First-principles data

Within LAK on r2SCAN geometries, a metal with a share of the trapped electrons at interstitial H (charge -1; with two electrons trapped on metals) in amorphous In-Ga-Zn oxide (In:Ga:Zn = 5:1:6) (remark: such values missed their lab check; a learned potential made the glass; most sites may ionize in a larger cell; some sites aren't minima in HSE06; most sites include a lasting rearrangement of the glass; most sites are probably less stable than at charge +1) is found to have a ⁶⁷Zn QCC magnitude (C_Q), avg. of 12 sites where the metal is Zn of 17.5 MHz, a lower end of the range of ⁶⁷Zn C_Q magnitudes across 12 sites occupied by zinc of 10.1 MHz, a ⁶⁷Zn NMR quadrupolar coupling magnitude abs(C_Q), highest of 12 Zn sites of 23.7 MHz and a SD (1σ) of abs(C_Q) for ⁶⁷Zn over 12 Zn sites of 4.4 MHz.
The metal atom (of those within 4 Å) whose 1s level changes most at an O vacancy (charge +2) in amorphous InGaZnO4 generated with a cooling rate of 3 K/ps was studied in r2SCAN (remark: such values missed their lab check; a learned potential made the glass; some sites include a lasting rearrangement of the glass), where its ⁶⁷Zn QCC magnitude (C_Q), avg. of 12 sites where the metal is Zn equals 36.8 MHz, its lower end of the range of ⁶⁷Zn C_Q magnitudes across 12 sites occupied by zinc equals 19.8 MHz, its ⁶⁷Zn NMR quadrupolar coupling magnitude abs(C_Q), highest of 12 Zn sites equals 54.8 MHz, its SD (1σ) of abs(C_Q) for ⁶⁷Zn over 12 Zn sites equals 12.8 MHz and its size of the quadrupole coupling C_Q of ⁶⁷Zn, mean over the 8 sites where it's bonded to 4 O equals 29.2 MHz.
The nearest metal to an H on metal at an O vacancy holding one H (charge +1) in amorphous In-Ga-Zn-O (In:Ga:Zn = 1:3:2) was studied in LAK on r2SCAN geometries (remark: such values missed their lab check; a learned potential made the glass), where its ⁶⁷Zn QCC magnitude (C_Q), avg. of 4 sites where the metal is Zn equals 21.2 MHz, its lower end of the range of ⁶⁷Zn C_Q magnitudes across 4 sites occupied by zinc equals 18.4 MHz, its ⁶⁷Zn NMR quadrupolar coupling magnitude abs(C_Q), highest of 4 Zn sites equals 23.5 MHz and its SD (1σ) of abs(C_Q) for ⁶⁷Zn over 4 Zn sites equals 2.2 MHz.
Within LAK on r2SCAN geometries, the nearest metal to an H on metal at an O vacancy holding one H (charge -1; with two electrons trapped on metals) in amorphous Ga-Zn oxide (Ga:Zn = 1:2) (remark: such values missed their lab check; a learned potential made the glass; some sites may ionize in a larger cell; some sites include a lasting rearrangement of the glass; most sites are probably less stable than at charge +1) is found to have a ⁶⁷Zn QCC magnitude (C_Q), avg. of 13 sites where the metal is Zn of 25.6 MHz, a lower end of the range of ⁶⁷Zn C_Q magnitudes across 13 sites occupied by zinc of 7.2 MHz, a ⁶⁷Zn NMR quadrupolar coupling magnitude abs(C_Q), highest of 13 Zn sites of 56.2 MHz, a SD (1σ) of abs(C_Q) for ⁶⁷Zn over 13 Zn sites of 13.2 MHz, a gallium-71 quadrupolar coupling magnitude C_Q averaged across 10 sites where the atom is gallium of 21.7 MHz and a minimum absolute ⁷¹Ga quadrupolar coupling constant C_Q among 10 sites where that atom is Ga of 11.6 MHz.